Q: What does rev-vdW-DF2 give for an ordered monolayer of the sulfonic acid C4H10O3S (R-SO3H → RSO3* + H*, R = butyl, H* on a surface anion) on bare MgO(100) (4.55 molecules per nm², 2 per cell)?
A: The number of gauche defects in the tails is 0 per cell, the average number of bonds formed with the substrate is 2 per molecule and the average adsorbate–substrate bond length d(O–Mg) is 2.05 angstrom.

Q: What does r2SCAN give for a Sb(Zn) center in ZnO (net spin 0 μB at charge +3 and 1 μB at charge +2, in a metastable form at charge +2) (remark: one charge is never the lowest (negative U); such values missed their lab check)?
A: The E(q = +3, R_eq of q = +2) − E(q = +3, R_eq of q = +3) is 0.79 eV, the HR factor, q = +3, starting at the q = +2 geometry is 16, the energy of the effective phonon mode at charge +3, 1D configuration coordinate for the +3/+2 transition is 47 meV and the energy of the effective phonon mode at charge +2, 1D configuration coordinate for the +3/+2 transition is 30 meV.

Task: estimate the PBEsol result for a 1T-PtSe2-monolayer-supported Pt6 cluster (unreacted with the surface) (remark: the same calculation in r2SCAN+rVV10 missed its lab check; rests on an intact structure that is metastable against reacting with the surface).
Answer: total energy difference, heaped or upright configuration minus flat-lying configuration -0.40 eV

Task: estimate the r2SCAN result for N interface diffusion at the Mo(110) ∥ Ru(0001) CSL interface (matched at 15:16 surface cells, rotated by 24.7°, Ru strained by 3% and 0.9%) (remark: this method missed its lab check; an idealized interface).
Answer: substitutional nitrogen energy relative to the most stable nitrogen state there 0.91 eV and energy penalty for interstitial occupancy by N relative to its most stable state there 0.00 eV

Task: estimate the LAK ΔSCF on r²SCAN geometries result for an In atom (neighbours O at 2.05, 2.06, 2.07, 2.09 and 2.52 Å; nearest metal Zn at 3.18 Å; 2.58 Å from the defect) at interstitial H (charge +1; as a hydroxyl; nearest metals In at 2.6 Å, In at 2.7 Å, In at 2.8 Å, In at 2.9 Å and Ga at 3.1 Å) in amorphous In-Ga-Zn oxide (In:Ga:Zn = 4:2:3) (remark: not checked against measurements; a learned potential made the glass; without the cell's charged background, about 0.2 eV higher per unit of positive charge).
Answer: In 3d binding energy relative to the average for indium in the defect-free film 0.25 eV

Task: estimate the r²SCAN on HSE06 geometries result for Hf on Al's site next to interstitial H in θ-Al2O3 in C2/m (charge +1, spin 1/2, on the Al site with 6 O at a mean 1.93 Å, about Cs symmetry, nucleus: O with 2 Al at 1.77 to 1.82 Å and 1 Hf at 2.02 Å, 2.4 Å from the atom with the most spin, mean of 2 alike) (remark: this charge is never the stable one).
Answer: nuclear quadrupole coupling constant of ¹⁷O -1.69 MHz and Voronoi spin population of the atom 0.068 electrons

Q: What does PBEsol on HSE06 geometries give for Ti on Al's site in wurtzite AlN in P63mc (charge 0, spin 1/2, about Cs symmetry, nucleus: N with 3 Al at 1.87 to 1.88 Å and 1 Ti at 2.06 Å, 2.06 Å from the atom with the most spin)?
A: The ¹⁴N Fermi contact hyperfine constant is -3.47 MHz, the dipolar hyperfine coupling T of ¹⁴N (A∥ = A_iso + 2T) is 1.20 MHz, the ¹⁴N nuclear quadrupole coupling constant is 0.35 MHz and the Voronoi spin population of the atom is 0.033 electrons.

Q: What does PW6B95-D3(BJ)//ωB97X-D3(BJ) give for the gas-phase ligand exchange Ti(CH3)Cl3 + Al(N(CH3)2)3 → Ti(N(CH3)2)Cl3 + Al(N(CH3)2)2(CH3) (remark: not checked against measurements)?
A: The enthalpy change from reactants to products at 298 K is -47.0 kJ mol⁻¹.

Task: estimate the r²SCAN+rVV10 result for the etch step (*O)Si(CH3)3 + HF(g) + H2O(g) → *OH + H2O(g) + SiF(CH3)3(g) (HF breaking the last Si-O back bond, with H2O as the proton's relay) on α-cristobalite SiO2(101) with 4.9 single silanols per nm² (1.63 nm² cell).
Answer: ZPE correction to the activation energy from the adsorbed state -0.07 eV, change in zero-point energy from the separated reactants to the transition state 0.15 eV, ZPE contribution to E_coads of both molecules before reaction 0.22 eV and ΔZPE of reaction (isolated reactants to isolated products) 0.05 eV

Task: estimate the LAK on r²SCAN geometries result for the nearest metal to an H on metal at interstitial H (charge -1) in a-InGaZnO (In:Ga:Zn = 4:1:1) (remark: such values missed their lab check; a learned potential made the glass; some sites include a lasting rearrangement of the glass; most sites probably have a lower form).
Answer: zinc-67 quadrupolar coupling magnitude C_Q averaged across 10 sites where the atom is zinc 25.3 MHz, smallest absolute ⁶⁷Zn NQCC (C_Q) of 10 sites with Zn in that position 18.2 MHz, 10-site maximum of the magnitude of C_Q = eQV_zz/h for Zn-67 where the atom in question is Zn 39.2 MHz, variability (1 SD) in the magnitude of the ⁶⁷Zn QCC (C_Q) across 10 Zn-occupied sites 7.1 MHz, size of the quadrupole coupling C_Q of ⁶⁷Zn, mean over the 7 sites where it's bonded to 3 O and 1 H 26.1 MHz and size of the quadrupole coupling C_Q of ⁶⁷Zn, mean over the 3 sites where it's bonded to 4 O and 1 H 23.3 MHz

Q: What does PBEsol on rescaled r²SCAN geometries give for an isolated [110] nanowire with a diameter of 2.3 nm, made of Au in Fm-3m (69 atoms per repeat) (remark: this method missed its lab check on elements' work functions)?
A: The work function Φ is 5.22 eV.

Task: estimate the HSE06 result for a Ge(Sb) center in BiSbTe3 in P2/m (an ordered alloy) (remark: this method missed its lab check).
Answer: max. stable charge state q 0.00 e and lowest value of q among the stable charge states -1 e